Calculated properties

| Formula | Space group | Functional | Remark | Magnetic moment per atom [μ_B/atom] |
|---|---|---|---|---|
| hexagonal holmium erbium tantalum boride Ho3Er3Ta4B20 | P6/mmm, no. 191 | r2SCAN+rVV10 | 4f moments left out | 0.00 |
| monoclinic MgTi2O2(AsO4)2 | P21/c, no. 14 | r2SCAN+rVV10 | - | 0.00 |